Formula; System; Method; Remark; sum of Cu atomic spin populations [electrons]; sum of Hf atomic spin populations [electrons]; sum of N atomic spin populations [electrons]; sum of O atomic spin populations [electrons]
baddeleyite-type HfO2; complex of copper at an interstitial site and a nitrogen-on-oxygen substitution, charge -1, spin 1/2, on the O site with 4 Hf at a mean 2.20 Å, about C1 symmetry; HSE; this charge is never the stable one; 0.26; 0.39; 0.01; 0.34